hexagonal La2O3 (P-3m1), N on O's site, charge 0, spin 1/2, on the O site with 6 La at a mean 2.73 Å, about D3d symmetry, nucleus: La with 7 O at 2.36 to 2.74 Å, 4.78 Å from the atom with the most spin, mean of 6 alike
functional: HSE06
remark: the isotropic part lacks core polarization
principal ¹³⁹La hyperfine coupling of smallest magnitude: 0.22 MHz
principal ¹³⁹La hyperfine coupling of second-largest magnitude: 0.32 MHz
principal ¹³⁹La hyperfine coupling of largest magnitude: 0.90 MHz